DD-r²SCANH with spin-orbit coupling predicts that ClLuTe (Pmmn) has a calculated VBM–CBM gap of 2.13 eV.

r²SCAN predicts that B2Hg3O6 (R-3c) has a calculated Kane energy at the minimum direct band gap of 0.00 eV.

r²SCAN gives As2Ru3SiY3 (P-62m) a mean atomic volume of 18.0 Å3/atom.

r²SCAN gives Au2K7Li3 (Amm2) a mean atomic volume of 50.2 Å3/atom.

HSE06 gives BrKO3 (R3m) a net magnetic moment μ of 0.00 μ_B/atom.

r²SCAN predicts that La5Y (P63/mmc) has a mean atomic volume of 36.5 Å3/atom.

r²SCAN+rVV10 predicts that SrB6O10 (P31) has a heat of formation of -2.65 eV/atom.

r²SCAN+rVV10 gives Li2CrI6 (C2/m) a heat of formation of -0.77 eV/atom.

scattering in proportion to the density of states in r²SCAN with spin-orbit coupling gives Y2GeI2 (R-3m) (temperature: 600, doping: 20) a S (n-type, 10²⁰ cm⁻³, 600 K, τ ∝ 1/DOS) of -220 μV K⁻¹ and a Seebeck coefficient at 600 K and a hole concentration of 10²⁰ cm⁻³ (scattering rate proportional to the DOS) of 113 μV K⁻¹.

r²SCAN gives CuNb2Zn3 (R-3m) a mean atomic volume of 14.4 Å3/atom.

r²SCAN+rVV10 predicts that K2Pd3Te4 (Fmmm) has a mean atomic volume of 29.2 Å3/atom.

r²SCAN predicts that ScCuSi (Cmcm) has an ω_max(Γ) without LO-TO splitting of 357 cm⁻¹, a minimum optical vibrational frequency of 133 cm⁻¹ and an rms vibrational wavenumber of 216 cm⁻¹.